Simulation summary

CuGe3As4 (010) [Pmn21], slab thickness = 13.3 Å | r²SCAN+D3(BJ)-ATM | work function: 5.0 eV
IrAlO4 (100) [Cmmm], slab thickness = 9.3 Å | DFT (PBEsol) | work function: 7.1 eV
Cu2Sb2Se5, neutral Se_Cu in a sheet, 36 atoms/cell | r²SCAN+SOC (remark: doubtful) | work function: 5.6 eV
CoAuSn4 (10-10) [R-3m], slab thickness = 7.7 Å | r2SCAN meta-GGA | work function: 4.5 eV
Ti5Fe4Ga (101) [P4/mmm], slab thickness = 5.7 Å | r²SCAN+rVV10 | work function: 4.0 eV
MnCu2Al Heusler alloy [Fm-3m], (110) surface, 8.3 Å film | DFT-LDA | work function: 4.7 eV
Ti3Ni3Ge2Si (10-10) [P-62m], slab thickness = 16.0 Å | DFT (PBEsol) | work function: 3.8 eV
TaPt (110) [P4/mmm], slab thickness = 13.8 Å | r²SCAN+SOC | work function: 4.5 eV